First-principles data

TlAg3Se2 (C2/m) was studied in HSE03, where its calculated band gap equals 0.94 eV. Within PBEsol, the (100) WTiO4 surface (I-4m2) (film 7.8 angstroms in thickness) is found to have a calculated band gap of 0.00 eV. the (10-11) rhombohedral In2O3 surface (film 6.9 angstroms in thickness) was studied in RPBE, where its calculated band gap equals 1.57 eV. Experiment gives bulk In2O3 (corundum type, R-3c) a band gap of 3.0 eV (approximate). Within r2SCAN, the (110) NbC surface (F-43m) (film 6.8 angstroms in thickness) is found to have a calculated band gap of 0.00 eV. Measurements on bulk NbC (NaCl type, Fm-3m) find a band gap of 0 eV (a metal, no gap). Within HSE06@PBE, the (0001) beta-Ge3N4 surface (film 6.2 angstroms in thickness) is found to have a calculated band gap of 2.11 eV. Within r2SCAN, the (100) surface of BaLi2GeS4 (I-42m) (6.7 Å film) is found to have a calculated band gap of 3.14 eV. In experiments on bulk BaLi2GeS4 (tetragonal, I-42m), the band gap is 3.66 eV. A two-dimensional crystal of PbSO3 was studied in HSEsol, where its calculated band gap equals 4.94 eV. the (11-20) CaCdAsBr surface (P-6m2) (film 4.8 angstroms in thickness) was studied in HSE06, where its calculated band gap equals 2.74 eV. A two-dimensional crystal of Sb2Se2Te (R3m) (N = 2 layers) was studied in PBE+D3(BJ), where its calculated band gap equals 0.35 eV. Within PBEsol+U, the (11-20) Tl2TiF6 surface (P-3m1) (film 5.9 angstroms in thickness) is found to have a calculated band gap of 4.32 eV. Within SCAN, CdZnNBr (R3m) is found to have a calculated band gap of 0.00 eV. the (010) ScAlN2 surface (Cm) (film 5.1 angstroms in thickness) was studied in PBEsol, where its calculated band gap equals 2.06 eV.